DFT results

Zn3W2O9 (space group No. 11)
functional: HSE
theoretical E_g^dir: 5.37 eV
volumetric mass density: 5.53 g/cc
energy relative to competing phases: 21 meV per atom

ErMn2Ge2 (space group No. 139), (103) surface
functional: RPBE
remark: on (103), next to Er, Ge and Mn
DFT-RPBE energy of side-by-side H2 dissociation products: 0.08 eV